First-principles data

- removal of one fluorine atom from an isolated AsF2 molecule to leave AsF: CCSD(T)//ωB97X-D3(BJ) (remark: not checked against measurements) bond dissociation energy at 0 K 4.54 eV
- removal of one hydrogen atom from an isolated SiH(OH)2 molecule to leave Si(OH)2: B2GP-PLYP-D3(BJ)//ωB97X-D3(BJ) (remark: not checked against measurements) bond dissociation energy at 0 K 1.71 eV
- reaction Co(CO)(NO)(OH2)(g) → Co(CO)(NO)(g) + H2O(g): B2GP-PLYP-D3(BJ)//ωB97X-D3(BJ) (remark: not checked against measurements) bond dissociation energy at 0 K 0.46 eV
- removal of one hydrogen atom from an isolated PHF molecule to leave PF: B2GP-PLYP-D3(BJ)//ωB97X-D3(BJ) (remark: not checked against measurements) bond dissociation energy at 0 K 2.99 eV
- the gas-phase dissociation GaCl2(OiPr) → GaCl2 + OiPr: r2SCAN-D4//ωB97X-D3(BJ) (remark: not checked against measurements) bond dissociation energy at 0 K 3.52 eV
- the gas-phase dissociation SiMe2(OSiMe3)2 → (CH3)2SiOSi(CH3)2OSi(CH3)3 + CH3, parent molecule: octamethyltrisiloxane: B2GP-PLYP-D3(BJ)//ωB97X-D3(BJ) (remark: not checked against measurements) bond dissociation energy at 0 K 3.91 eV
- gas-phase dissociation Zr(allyl)Cl3 → Zr(allyl)Cl2 + Cl: PBE0-D3(BJ)//ωB97X-D3(BJ) (remark: not checked against measurements) bond dissociation energy at 0 K 4.36 eV
- the gas-phase dissociation Ge(CF3) → Ge + CF3: B2GP-PLYP-D3(BJ)//ωB97X-D3(BJ) (remark: not checked against measurements; an atom's spin-orbit lowering may be too small) bond dissociation energy at 0 K 2.54 eV